| Compound | Symmetry | System | Method | Remark | Result |
|---|---|---|---|---|---|
| aqueous conversion of [Fe(C6H4O2)(OH)(H2O)3] (distorted octahedral, sextet, ligand bound by 2 phenolic O) to [Fe(C6H5O2)(OH)2(H2O)2] (octahedral, sextet, ligand bound by 1 phenolic O and 1 phenolic OH, protonated at coordinated phenolic O) | - | balanced by liquid water; ligand, in any protonation state: catecholate | PBE0-D3(BJ)/SMD//B3LYP-D4 with no outer waters | not checked against measurements | ΔG° at 25 °C 21.1 kJ mol⁻¹ |
| tetragonal polymorph of ZrO2 (P42/nmc) with germanium replacing 12.5% of the host cations | - | zero external stress, random alloy modelled by one Zr28Ge4O64 SQS | DFT-LDA | not checked against measurements; the tetragonal cell is distorted, and is tetragonal only on average | min(a_pc, b_pc, c_pc) 4.992 angstrom; median of the three pseudocubic lattice parameters 5.015 angstrom; longest pseudocubic lattice parameter 5.155 angstrom |
| gas-phase reaction CH3I → CH2I + H | - | - | a collision-limit estimate on ωB97M-V//PBE0-D3(BJ) | not checked against measurements | upper-bound log10 k(p→∞) at 200 °C, with k in s⁻¹ -29.3; upper-bound log10 k(p→∞) at 300 °C, with k in s⁻¹ -21.2; upper-bound log10 k(p→∞) at 400 °C, with k in s⁻¹ -15.4 |
| otherwise hydrogen-terminated 4H-SiC(000-1) surface with steps one bilayer high | - | reaction CH3* + H* → CH2* + H2(g) (elimination from an adsorbed fragment; the group's H leaves with the other site's H, and its C atom bonds to that site) at an atom of a step's edge and the lower terrace's nearest (Si-CH3 and C-H), 2.62 nm² surface cell | transition-state theory on ωB97M-V//r²SCAN+rVV10 | not checked against measurements | log₁₀ of the first-order rate constant for barrier crossing at 1100 °C, in s⁻¹ -2.2; log₁₀ of the first-order rate constant for barrier crossing at 1350 °C, in s⁻¹ 0.5; log₁₀ of the first-order rate constant for barrier crossing at 1600 °C, in s⁻¹ 2.5 |
| non-crystalline In–Ga–Zn oxide with [In]:[Ga]:[Zn] = 3:1:2 | - | O atom (bonded to 3 In and 1 Ga; 3.98 Å from the defect) at interstitial H (charge -1; as a hydroxyl; nearest metals Ga at 2.4 Å, In at 2.6 Å, In at 2.7 Å, Zn at 3.3 Å and In at 3.6 Å) | r2SCAN meta-GGA | such values missed their lab check; a learned potential made the glass; it may ionize in a larger cell; metals trap two of the electrons, and in HSE06 such forms are almost never as stable as charge +1 | ¹⁷O NMR quadrupolar coupling parameter C_Q 2.59 MHz; η_Q 0.57 |
| zircon-type HfO4Si | - | vacant Hf site complexed with F at the O position, lowest formation energy configuration for each q | HSE06 hybrid DFT | not checked against measurements | formation energy change ΔE_form at the VBM for defect charge -3 and a -1.5% hydrostatic change in cell volume 200 meV; formation energy change ΔE_form at the VBM for defect charge -3 and a +1.5% hydrostatic change in cell volume -245 meV; E_form(ε_biax = -2%) − E_form(ε_biax = 0), (001) plane, q = -3, E_F = E_V 110 meV; E_form(ε_biax = +2%) − E_form(ε_biax = 0), (001) plane, q = -3, E_F = E_V -384 meV; strain-induced shift in formation energy for the lowest-energy defect orientation, uniaxial stress along [100], -1% strain, q = -3, E_F = E_VBM 32 meV; strain-induced shift in formation energy for the lowest-energy defect orientation, uniaxial stress along [100], +1% strain, q = -3, E_F = E_VBM -88 meV |
| the gas-phase dissociation GeMe3(SMe) → GeMe2(SMe) + CH3 | - | - | PBE0-D3(BJ)//ωB97X-D3(BJ) | not checked against measurements | bond dissociation energy (BDE) at 0 K 3.21 eV |
| ZrO2 in the tetragonal P42/nmc structure with Mg replacing 9.38% of the cations, charge-balanced by vacancies on 4.69% of the O sites | - | zero external stress, random alloy modelled by one Zr29Mg3O61 SQS | DFT-LDA | the same calculation in r2SCAN+rVV10 missed its lab check; a more distorted form of the stress-free polar phase is lower | energy relative to the polar orthorhombic Pca2_1 phase -58.5 meV per formula unit |
| C on B's site beside C on N's site in free-standing monolayer h-BN | - | - | r²SCAN+rVV10+SOC | the electrons may not be bound; the conduction band edge is a weakly bound state; such values missed their lab check | trap depth E_c − E_t (0/−1) -0.17 eV |
| phosphosilicate glass with one P to eight Si (modelled as Si32P4O74) | - | reaction P-O + H2O → P-OH + H-O of one molecule with one P-O bond, at one 1.57 Å bond picked as typical, with the attacked P bonded to 4 O, and the leaving O to 1 P and 1 Si at an angle of 132° to the bond, with the molecule beside it, before it reacts | r²SCAN+rVV10 | the glass is a bond-switching model | net Bader charge of the phosphorus atom under attack 3.76 e; atoms-in-molecules (AIM) net charge of the leaving oxygen -1.59 e; net Bader charge on the reacting molecule's O -1.27 e; Bader charge on the transferred H atom 0.66 e |
| monoclinic O2Zr | - | Mo at the Zr position, overall spin moment 0 μB when the defect charge is +2, 1 μB when it is +1 | HSE06 hybrid DFT | the host also self-traps holes; such barriers missed their lab check, and real ones can be far lower | classical activation energy for hole capture at charge +1, from the CC diagram 0.48 eV; nonradiative hole capture barrier in the Marcus approximation, charge state +1 before capture 0.36 eV |
| isolated slab with 6 metal-atom layers built from bulk ferroelectric Pca21 Hf0.5Zr0.5O2 in the (100) orientation | - | polar axis c, Hf and Zr in alternate planes, 1×2 cell, bare, doped with 1 La for Hf and 1 interstitial H per 51 Å² cell, dopants in the middle layers | r²SCAN+rVV10 | not checked against measurements | average effective coordination number (ECN) of lanthanum atoms 6.8; average La bond length 2.396 angstrom; average atoms-in-molecules (AIM) charge on lanthanum 2.16 e; closest La···H contact distance 2.64 angstrom; bond-vector change averaged over bonds far from the dopants 0.07 angstrom |
| fragmentation of gaseous Rh(OH)2 into Rh(OH) and OH⁻ upon electron capture | - | - | ωB97M-V//ωB97X-D3(BJ) | not checked against measurements | reaction threshold energy from thermochemistry at 0 K 1.52 eV |
| InGaZnO4 (R3m) containing 3.1×10²¹ cm⁻³ of Tl_Ga defects (25% of Ga sites) | - | layered Ga/Zn ordering, periodically repeated neutral impurities, r2SCAN lattice of the pure host crystal, spin-orbit coupling not included | LAK on r²SCAN geometries | the same calculation in HSE06 missed its lab check | theoretical Δ(E_C − E_V) on doping for the host-like band edges -0.376 eV |
| wurtzite GaN | - | Li at the Ga position complexed with B at the Ga position, lowest formation energy configuration for each q | r2SCAN meta-GGA | not checked against measurements | trap level E_t − E_v (−1/−2) 0.91 eV; pressure coefficient of the (-1/-2) transition level relative to the valence band maximum -5 meV/GPa; d[E_C − ε(-1/-2)]/dP 40 meV/GPa |
| the gas-phase reaction WO(OiPr)4 → W(O)H(OiPr)3 + Me2CO | - | - | ωB97M(2)//PBE0-D3(BJ) | not checked against measurements | enthalpy of reaction at 298 K 152.9 kJ mol⁻¹ |
| pair of neutral Y and Pb atoms in vacuum | - | lowest-energy electronic solution found | scalar-relativistic r²SCAN | - | ΔE from the lowest to the next-lowest electronic configuration found at R = 1 Å 0.76 eV; ΔE from the lowest to the next-lowest electronic configuration found at R = 1.1 Å 0.74 eV; ΔE from the lowest to the next-lowest electronic configuration found at R = 1.2 Å 0.76 eV; ΔE from the lowest to the next-lowest electronic configuration found at R = 1.3 Å 0.76 eV; ΔE from the lowest to the next-lowest electronic configuration found at R = 1.4 Å 0.31 eV; ΔE from the lowest to the next-lowest electronic configuration found at R = 1.5 Å 0.11 eV |
| CH3CH2CH2* → CH3CHCH2* + H* on the Si-terminated C54-TiSi2(111) surface | - | - | rev-vdW-DF2 | this method missed its lab check | barrier height from the adsorbed reactant to the transition state 1.31 eV |
| Al3Ti | I4/mmm | freestanding [001]-oriented nanowire, 0.61 nm in diameter,, D022 structure, 16 atoms per repeat, as Al12Ti4 | PBEsol on rescaled r²SCAN geometries | not checked against measurements; partly reconstructed from the ideal cut | per-atom excess energy E_exc vs. bulk (0 K) 1.274 eV per atom; effective surface energy γ_eff at 0 K (excess energy per nominal area) 2.00 J m⁻² |
| bixbyite In2O3 | - | Ni at the In position, charge -1, spin 1, on the In site with 6 O at a mean 2.18 Å, about S6 symmetry, nucleus: In with 6 O at 2.15 to 2.23 Å, 3.3 Å from the atom with the most spin, mean of 6 alike | HSE06 hybrid DFT | the isotropic part lacks core polarization | smallest-magnitude principal component of the indium-115 hyperfine interaction -10.5 MHz; intermediate-magnitude principal value of the ¹¹⁵In hyperfine tensor -10.8 MHz; ¹¹⁵In HFC tensor principal value of greatest magnitude -11.5 MHz |
| the gas-phase reaction CoCp(vtms)(CO) → CoCp(vtms) + CO | - | vtms: vinyltrimethylsilane | a collision-limit estimate on ωB97M-V//PBE0-D3(BJ) | not checked against measurements; the functionals disagree widely; at the collision or kT/h limit | upper-bound log10 k(p→∞) at 400 °C, with k in s⁻¹ 13.1 |
| wurtzite AlN | - | Mg at the Al position, lowest formation energy configuration for each q | r2SCAN meta-GGA | not checked against measurements | Ω_rel at q = 0 4.8 Å^3; biaxial strain coefficient of the formation energy, (001) plane, tensile strain positive, charge state q = 0 -184 meV/%; ∂E_form/∂ε for [100] uniaxial loading with free lateral relaxation, tensile strain positive, charge 0 -66 meV/% |
| non-polar orthorhombic (Pbcn) HfO2 with Zr on 25% of the cation sites, with the dopants filling adjacent cation planes in turn, normal to the polar phase's a axis | - | supercell of Hf24Zr8O64, σ_ij = 0 for all components | DFT (PBEsol) | not checked against measurements | energy relative to the polar orthorhombic Pca2_1 phase 74.6 meV per formula unit |
| SiMe2(NMe2)2 adsorbed on TiN(111), with a full layer of O in the places of the next N | - | coverage 1.08 per nm², intact | r²SCAN+rVV10 | an idealized termination; a bond of the surface opens | surface preparation energy (distortion to the adsorption geometry) 1.69 eV; E_def(adsorbate) 0.62 eV; interaction term of the adsorption energy, with adsorbate and surface in their deformed geometries -3.82 eV; nonlocal correlation contribution to the adsorption energy (dispersion) -0.62 eV |
| Mo | Im-3m | Ge on Mo's site at the 1/2⟨111⟩ edge dislocation, Burgers vector 1/2⟨111⟩, line along ⟨112⟩, glide plane (110), one defect per 7.7 Å of line | DFT (PBEsol) | - | nearest-neighbor distance of Ge at the dislocation core 2.47 angstrom; q_Löwdin(Ge) at the dislocation core -0.47 e; distance r from the core center, most stable site 0.7 angstrom; excess Voronoi volume of its most stable site in the clean dislocation core -3.3 % |
| Si | Fd-3m | Si-site In at a full 60° dislocation, Burgers vector 1/2⟨110⟩, line along ⟨110⟩, glide plane (111), core structure: glide set, with a 5/7 ring and its core atoms paired along the line, one defect per 15.4 Å of line | HSE06 on r²SCAN geometries | the same calculation in r2SCAN missed its lab check | defect–dislocation binding energy for q = -1, positive for attraction 1.24 eV |
| gaseous BCl2 | - | name: boron dichloride | ωB97M-V//ωB97X-D3(BJ) | - | IE_ad 7.20 eV |
| aqueous conversion of [WO2(H3SiO4)(OH)(H2O)2] (distorted octahedral, singlet, ligand bound by 1 O, protonated at O ×3) to [WO(H3SiO4)(OH)3(H2O)] (octahedral, singlet, ligand bound by 1 O, protonated at O ×3) | - | balanced by liquid water; ligand, in any protonation state: silicate | LC-ωPBE-D3(BJ)/SMD//B3LYP-D4 with no outer waters | not checked against measurements | ΔG° at 25 °C 11.9 kJ mol⁻¹ |
| gas-phase reaction Pt(acac)2 → Pt(CH3C(O)CHCO)(acac) + CH3 | - | acac: acetylacetonate | a collision-limit estimate on ωB97M-V//PBE0-D3(BJ) with Lindemann falloff | not checked against measurements | log10 of the upper-bound first-order rate constant (s⁻¹) at 300 °C under 100 Pa of N2 -10.8 |
| amorphous Ga-Zn oxide (Ga:Zn = 1:1) | - | Zn atom (bonded to 4 O at 1.88 to 2.01 Å), defect-free, quenched sample 2 | r2SCAN meta-GGA | such values missed their lab check; a learned potential made the glass | ⁶⁷Zn C_Q -19.3 MHz; η_Q 0.62 |
| NH2/NH-terminated β-Si3N4(0001) with 6.0 NH2 nm⁻² and 6.0 NH nm⁻² | - | C atom (bonded to 3 H and Al; one of 3 alike) of intact adsorbed AlMe3, at a coverage of 0.67/nm² | r²SCAN ΔSCF on r²SCAN+rVV10 geometries | its lab check passed, but had no case like this | C 1s core-level binding energy (CLBE, from the surface's pre-adsorption vacuum level, aligned to one measured peak) 286.92 eV |
| Al3Cu2 | P-3m1 | vacant Al site, 1-fold Wyckoff position with site symmetry -3m. | PBEsol + dilute-defect thermodynamics | the same calculation in r2SCAN missed its lab check on diffusion in compounds | E_f^eff (300 °C, stoichiometric) 0.54 eV; Arrhenius formation energy at 300 °C in Al-rich material (0.2 at.% excess Al) 0.56 eV; Arrhenius formation energy at 300 °C in Cu-rich material (0.2 at.% excess Cu) 0.52 eV |